compound	symmetry	system	method	remark	result
BaSc<sub>2</sub>ZrS<sub>6</sub>	C2/m	-	r2SCAN+rVV10	-	magnetization M 0.00 Bohr magnetons per atom
Zn12Sn12BiAs6P17	C2	-	r2SCANh	-	average volume per atom 23.6 A^3/atom
Ba<sub>2</sub>SrBeO<sub>4</sub>	P2<sub>1</sub>/m	(1 1 -1) slab	band alignment in G0W0 (on r2SCAN's bands)	about 1.3 eV more on a face of like energy; the crystal distorts in a learned potential	ionisation potential of the most stable crystal face from one-shot GW 3.74 eV; electron affinity χ at the G_0W_0 level -0.50 eV
Ca2MgTe3	Cmc21	(100) surface	r2SCAN+rVV10	-	surface energy 0.64 J/m^2
Y3ZrTiSn3	P-6c2	(0001) surface	r²SCAN	-	work function φ 3.31 eV
Co<sub>7</sub>Al<sub>4</sub>Te<sub>2</sub>	P4mm	-	r²SCAN	-	modulus of rigidity (G) 76 GPa; E 183 GPa
W<sub>3</sub>SeS<sub>5</sub>	Cc	(0 1 0) slab	r2SCAN+rVV10	-	surface energy 2.12 J/m^2
ScZr2TlB5	P-3m1	-	r²SCAN	-	magnetization M 0.00 Bohr magnetons per atom